formula  symmetry  system  method  remark  result
Mo  Im-3m  randomly placed interstitial H atoms, 12.0 per 100 lattice sites  r2SCAN on PBEsol geometries  -  estimated relative weight of Mo states in the Fermi-level PDOS 100 %; estimated relative weight of H states in the Fermi-level PDOS 0.0 %
Ti  P63/mmc  randomly placed interstitial C atoms, 12.0 per 100 lattice sites  r2SCAN on PBEsol geometries  -  estimated relative weight of Ti states in the Fermi-level PDOS 99 %; estimated relative weight of C states in the Fermi-level PDOS 1 %
tantalum nitride  P-6m2  H randomly substituted for N, 5.9 defects per 100 lattice sites, i.e. 12% of the N sublattice  r2SCAN on PBEsol geometries  -  estimated relative weight of Ta states in the Fermi-level PDOS 93 %; estimated relative weight of N states in the Fermi-level PDOS 6 %; estimated relative weight of H states in the Fermi-level PDOS 1 %
iridium  Fm-3m  Al randomly substituted for Ir, 12.0 for every 100 atomic sites of the perfect crystal  r2SCAN on PBEsol geometries  -  estimated relative weight of Ir states in the Fermi-level PDOS 100 %; estimated relative weight of Al states in the Fermi-level PDOS 0.0 %
dimolybdenum nitride  I41/amd  Si randomly substituted for Mo, 3.1 defects per 100 lattice sites, i.e. 5% of the Mo sublattice  r2SCAN on PBEsol geometries  the perfect host distorts too; even the perfect host changes shape in PBEsol, so it may not keep this structure  estimated relative weight of Mo states in the Fermi-level PDOS 94 %; estimated relative weight of N states in the Fermi-level PDOS 5 %; estimated relative weight of Si states in the Fermi-level PDOS 0.0 %
Ru2Si  Pnma  anti-site disordering, LRO parameter 0.74, ordered = 1, random = 0  r2SCAN on PBEsol geometries  -  estimated relative weight of Si states in the Fermi-level PDOS 1 %; estimated relative weight of Ru states in the Fermi-level PDOS 99 %
tungsten  Im-3m  Si randomly substituted for W, 6.0 for every 100 atomic sites of the perfect crystal  r2SCAN on PBEsol geometries  -  estimated relative weight of W states in the Fermi-level PDOS 99 %; estimated relative weight of Si states in the Fermi-level PDOS 1 %
cobalt  P63/mmc  Si randomly substituted for Co, 6.2 per 100 host sites, ferromagnetic initial configuration  DFT (PBEsol)  -  estimated relative weight of Co states in the Fermi-level PDOS 100 %; estimated relative weight of Si states in the Fermi-level PDOS 0.0 %
amorphous solid Ru65C35  -  melt-and-quench method  r2SCAN on PBEsol geometries  some light atoms bonded to each other; not fully relaxed; a learned potential made the glass  rough Ru-derived fraction of the atom-projected DOS at the Fermi level 97 %; rough C-derived fraction of the atom-projected DOS at the Fermi level 3 %
AuAl2  Fm-3m  randomly placed Au vacancies, 5.8 per 100 lattice sites, or 17% of the Au sites  r2SCAN on PBEsol geometries  many defects may have changed form on relaxing  estimated relative weight of Al states in the Fermi-level PDOS 45 %; estimated relative weight of Au states in the Fermi-level PDOS 55 %
titanium monosilicide  Pnma  anti-site disordering, LRO parameter 0.90, ordered = 1, random = 0  r2SCAN on PBEsol geometries  run without spin, though such a defect may be magnetic  estimated relative weight of Ti states in the Fermi-level PDOS 94 %; estimated relative weight of Si states in the Fermi-level PDOS 6 %
Ni2Al3  P-3m1  Al randomly substituted for Ni, 6.0 defects per 100 lattice sites, i.e. 15% of the Ni sublattice  r2SCAN on PBEsol geometries  -  estimated relative weight of Al states in the Fermi-level PDOS 21 %; estimated relative weight of Ni states in the Fermi-level PDOS 79 %
HfN  Fm-3m  randomly placed N vacancies, 5.8 per 100 lattice sites, or 12% of the N sites  r2SCAN on PBEsol geometries  -  estimated relative weight of Hf states in the Fermi-level PDOS 85 %; estimated relative weight of N states in the Fermi-level PDOS 15 %
ruthenium aluminide  Pm-3m  randomly located oxygen interstitial defects (O_i), 11.8 for every 100 atomic sites of the perfect crystal  r2SCAN on PBEsol geometries  -  estimated relative weight of Ru states in the Fermi-level PDOS 97 %; estimated relative weight of Al states in the Fermi-level PDOS 0.0 %; estimated relative weight of O states in the Fermi-level PDOS 3 %
ditantalum nitride  P-3m1  B randomly substituted for N, 12.1 defects per 100 lattice sites, i.e. 36% of the N sublattice  r2SCAN on PBEsol geometries  -  estimated relative weight of Ta states in the Fermi-level PDOS 97 %; estimated relative weight of N states in the Fermi-level PDOS 2 %; estimated relative weight of B states in the Fermi-level PDOS 1 %
tantalum carbide  Fm-3m  O randomly substituted for C, 5.8 defects per 100 lattice sites, i.e. 12% of the C sublattice  r2SCAN on PBEsol geometries  -  estimated relative weight of Ta states in the Fermi-level PDOS 86 %; estimated relative weight of C states in the Fermi-level PDOS 11 %; estimated relative weight of O states in the Fermi-level PDOS 2 %